DFT results

Task: estimate the r²SCAN, against HSE06's band edges result for a scandium-for-titanium substitution in Ti<sub>6</sub>BaO<sub>13</sub> (P-1, No. 2).
Answer: donor depth below E<sub>c</sub> 3.22 eV, defect acceptor level above the valence band edge 1.09 eV and distance of the deepest charge transition level from the closer band edge 1.09 eV

Q: What does a learned potential, on slabs that it relaxed and DFT didn't give for NiCaGe<sub>2</sub>O<sub>6</sub> (C2/c, No. 15)?
A: The area-weighted surface energy of the Wulff shape (MLIP-relaxed slabs, no DFT relaxation) is 1.12 J m⁻², the area fraction of the dominant facet family in the Wulff shape (MLIP-relaxed slabs, no DFT relaxation) is 45 %, the flatness of the Wulff construction from slabs optimized with a machine-learned interatomic potential and not with DFT is 1.25, the equilibrium crystal shape (ECS) elongation from MLFF-relaxed slabs without DFT relaxation is 1.028 and the Wulff particle sphericity Ψ (surface slabs relaxed by a machine-learning force field, not DFT) is 0.89.

Task: estimate the rev-vdW-DF2 result for Bi<sub>2</sub>SbTe<sub>3</sub> (P-3m1, No. 164).
Answer: atomic volume 34.1 Å³ per atom

Q: What does DFT-HSE06 give for SnZnSbAs (Cc, No. 9)?
A: The computed smallest valence-to-conduction band separation at the same k-point is 0.52 eV and the computed SOC-corrected band gap is 0.37 eV.